With GGA-PBE, we obtain for Li2Fe3TeO8 (P6_3mc) (biaxially strained by +4.5% in the (0001) plane, cell otherwise fixed) a N(E) within ~0.4 eV of E_F of 0.441 states/eV per atom, a DOS spin polarization near E_F of -51.18 %, a largest on-site spin moment of 3.914 μ_B, an energy relative to the unstrained structure of 29.02 meV/atom and an average in-plane stress (σ_xx + σ_yy)/2 (tensile > 0) of 9.502 GPa.
Calculations on T2-V5B2Si (-1.6% (100) biaxial strain) with DFT-LDA yield a N(E) within ~0.4 eV of E_F of 0.486 states/eV per atom.
Calculations on TiTaNbC3 (Pm) (applied [001]–[100] shear of +4.5%) with GGA-PBEsol yield a N(E) within ~0.4 eV of E_F of 0.321 states/eV per atom, an energy relative to the unstrained structure of 17.07 meV/atom and a tangential stress of 11.19 GPa.
Calculations on ordered WNbS3.5Se0.5 (Pm) with r2SCAN+D3(BJ) yield a N(E) within ~0.4 eV of E_F of 0.406 states/eV per atom.
With DFT-LDA, we obtain for CdSn5O6 (Pmm2) (-4.5% (001) biaxial strain) a N(E) within ~0.4 eV of E_F of 0.130 states/eV per atom, an energy relative to the unstrained structure of 39.80 meV/atom and an average in-plane stress (σ_xx + σ_yy)/2 (tensile > 0) of -9.746 GPa.
Calculations on Sc3Co2Ge3 (Cmcm) (+1% (001) biaxial strain) with r2SCAN meta-GGA yield a N(E) within ~0.4 eV of E_F of 0.611 states/eV per atom, an energy relative to the unstrained structure of 2.094 meV/atom and an average in-plane stress (σ_xx + σ_yy)/2 (tensile > 0) of 2.223 GPa.
With GGA-PBEsol, we obtain for VMo4Si10 (I4/mmm) a N(E) within ~0.4 eV of E_F of 0.206 states/eV per atom.
With r2SCAN+rVV10, we obtain for AlBAs2 (Amm2) a N(E) within ~0.4 eV of E_F of 0.283 states/eV per atom.
With GGA-PBEsol, we obtain for NbSi5C6 (P3m1) (+1.6% (0001) biaxial strain) a N(E) within ~0.4 eV of E_F of 0.192 states/eV per atom, an energy relative to the unstrained structure of 8.269 meV/atom and an average in-plane stress (σ_xx + σ_yy)/2 (tensile > 0) of 7.956 GPa.
Calculations on MoTeO6 (Pmn2_1) with rev-vdW-DF2 (remark: doubtful) yield a N(E) within ~0.4 eV of E_F of 0.170 states/eV per atom.
With DFT-LDA, we obtain for TiVO4 (P-42_1m) a N(E) within ~0.4 eV of E_F of 0.430 states/eV per atom, a DOS spin polarization near E_F of 63.91 % and a largest on-site spin moment of 0.880 μ_B.
Calculations on Sn3ReS8 (P-6m2) with DFT-LDA yield a N(E) within ~0.4 eV of E_F of 0.228 states/eV per atom.
With GGA-PBEsol, we obtain for MnFeIn4O8 (F-43m) (+2% (001) biaxial strain) (remark: not the ground state; doubtful) a N(E) within ~0.4 eV of E_F of 0.233 states/eV per atom and a DOS spin polarization near E_F of -90.03 %.
Calculations on Ti2W2AlC3 (P3m1) (+2% strain applied along the [0001] axis) with revPBE yield a N(E) within ~0.4 eV of E_F of 0.296 states/eV per atom.
Calculations on WNbAl10 (P312) (-3% uniaxial strain along [0001], other dimensions held) with r2SCAN meta-GGA (remark: doubtful) yield a N(E) within ~0.4 eV of E_F of 0.268 states/eV per atom.
Calculations on HfNbZr2O8 (I-42m) with r2SCAN meta-GGA (remark: doubtful) yield a N(E) within ~0.4 eV of E_F of 0.328 states/eV per atom.